| formula | space group | method | result |
|---|---|---|---|
| Fe6GaAl | P4/mmm | DFT-r2SCAN | energy of formation -0.1 eV/atom |
| Cs2Zn3N2S | P-62m | DFT-r2SCAN | calculated band gap 0.4 eV |